Simulation summary

Calculations on Co on Al's site in wurtzite AlN (space group P63mc) (charge +2, no free-carrier scattering, 1e20 defects/cm³, averaged over directions) with PBEsol (partly with r2SCAN force constants) + T-matrix and Boltzmann transport (remark: the same calculation in r2SCAN missed its lab check on dopants that give free carriers; from a small supercell, whose images affect the defect strongly) yield a κ_lat at room temperature with the defects modeled as pure mass disorder of 200 W/m·K. Calculations on substitutional B on the In site in indium gallium zinc oxide (space group R3m, rhombohedral) (ordered supercell, q = +3, 1 unpaired electron, off-site B, no phonon–carrier scattering, 1×10²⁰ cm⁻³) with r2SCAN + T-matrix and Boltzmann transport (remark: this method missed its lab check on dopants that give free carriers; the defect's scattering is probably a little low; leaves out scattering by the defect's spin or reorientation; the real, disordered material conducts heat much less well) yield a lattice thermal conductivity perpendicular to the c axis at room temperature of 16.2 W/m·K and a lattice thermal conductivity along the c axis at room temperature of 11.8 W/m·K. Calculations on the N interstitial in 4H-silicon carbide (4H, q = -1, without phonon-carrier scattering, isotropic average) with PBEsol (partly with r2SCAN force constants) + T-matrix and Boltzmann transport (remark: the same calculation in r2SCAN missed its lab check on dopants that give free carriers; the defect's scattering is probably a little low; from a small supercell, whose images affect the defect strongly) yield a κL at room temperature with 1 × 10¹⁷ defects/cm³ of 422 W/m·K, a κ_lat(300 K) at a defect concentration of 1×10¹⁸ cm⁻³ of 401 W/m·K, a lattice thermal conductivity at room temperature for a defect concentration of 1 × 10¹⁹ cm⁻³ of 317 W/m·K and a phononic thermal conductivity at room temperature with 1 × 10²⁰ defects per cubic centimeter of 159 W/m·K. With HSE06 (partly with r2SCAN force constants) + T-matrix and Boltzmann transport, we obtain for the Li interstitial in diamond (carbon) (1 × 10²⁰ cm⁻³ neutral defects, each with 1 unpaired spin) (remark: the same calculation in r2SCAN missed its lab check; leaves out scattering by the defect's spin or reorientation; from a small supercell, whose images affect the defect strongly) a lattice thermal conductivity at room temperature with defect scattering from force-constant changes only (defect mass neglected) of 1230 W/m·K. Calculations on Rh on Si's site in β-Si3N4 (space group P63/m) (charge +1, no free-carrier scattering, averaged over directions) with r2SCAN + T-matrix and Boltzmann transport (remark: this method missed its lab check on dopants that give free carriers; the defect's scattering is probably a little low; may not be converged in the phonon mesh; rough, as it's largely extrapolated to long waves; this method makes the pure crystal's conductivity far too high) yield a lattice thermal conductivity at room temperature for a defect concentration of 1 × 10²¹ cm⁻³ of 21.3 W/m·K. With HSE06 (partly with r2SCAN force constants) + T-matrix and Boltzmann transport, we obtain for substitutional W on the Ga site in β-gallium(III) oxide (space group C2/m, monoclinic) (Ga octahedral site, q=+2, 1 unpaired e⁻, no phonon scattering by free carriers, average over directions) (remark: the same calculation in r2SCAN missed its lab check on dopants that give free carriers; the defect's scattering is probably a little low; leaves out scattering by the defect's spin or reorientation) a κL at room temperature with 1 × 10¹⁷ defects/cm³ of 16.2 W/m·K, a κ_lat(300 K) at a defect concentration of 1×10¹⁸ cm⁻³ of 16.2 W/m·K, a lattice thermal conductivity at room temperature for a defect concentration of 1 × 10¹⁹ cm⁻³ of 15.7 W/m·K, a phononic thermal conductivity at room temperature with 1 × 10²⁰ defects per cubic centimeter of 12.9 W/m·K and a lattice thermal conductivity at room temperature for a defect concentration of 1 × 10²¹ cm⁻³ of 7.18 W/m·K. Calculations on substitutional N on the O site in bixbyite indium(III) oxide (q = -1, no scattering by free electrons or holes) with PBEsol (partly with r2SCAN force constants) + T-matrix and Boltzmann transport (remark: the same calculation in r2SCAN missed its lab check on dopants that give free carriers; the defect's scattering is probably a little low) yield a κL at room temperature with 1 × 10¹⁷ defects/cm³ of 12.8 W/m·K, a κ_lat(300 K) at a defect concentration of 1×10¹⁸ cm⁻³ of 12.8 W/m·K, a lattice thermal conductivity at room temperature for a defect concentration of 1 × 10¹⁹ cm⁻³ of 12.8 W/m·K, a phononic thermal conductivity at room temperature with 1 × 10²⁰ defects per cubic centimeter of 12.6 W/m·K and a lattice thermal conductivity at room temperature for a defect concentration of 1 × 10²¹ cm⁻³ of 11.2 W/m·K.